Simulation summary

Calculations on interstitial Fe in β-Si3N4 (P63/m) (net spin 2 μB at charge -2 and 1 μB at charge -3) with DFT (r2SCAN) (remark: the same atoms are lower as another defect; may be a broken-symmetry spin state; such energies were too low in their lab check) yield a vertical optical ionization energy, electron to the conduction band, initial charge state -3 of 1.14 eV and a vertical emission energy for radiative hole capture at charge state -3 of 3.85 eV.
With DD-r²SCAN, we obtain for a zirconium vacancy in ZrHfO₄ (Pc) (net spin 0 μB at charge 0 and 1 μB at charge -1) (remark: the same atoms are lower as another defect; a lower electronic state was found; the host also self-traps holes; such values missed their lab check) a vertical optical ionization energy, hole to the valence band, initial charge state 0 of 6.03 eV.
Calculations on the complex formed by strontium at the hafnium position and interstitial hydrogen in monoclinic HfO₂ (net spin 0 μB at charge +1 and 1 μB at charge 0) with hybrid DFT (HSE06) (remark: one charge is never the lowest (negative U); the host also self-traps holes; such energies were too low in their lab check) yield a vertical optical ionization energy, hole to the valence band, initial charge state +1 of 5.28 eV.
With hybrid DFT (HSE06), we obtain for phosphorus at the silicon position in α-quartz SiO₂ (P3₂21) (net spin 1 μB at charge 0 and 0 μB at charge -1, in a metastable form at charge 0) (remark: one charge is never the lowest (negative U); such energies were too low in their lab check) a vertical optical ionization energy, electron to the conduction band, initial charge state -1 of 5.93 eV, a vertical emission energy for radiative hole capture at charge state -1 of 1.89 eV and a vertical optical ionization energy, hole to the valence band, initial charge state 0 of 7.81 eV.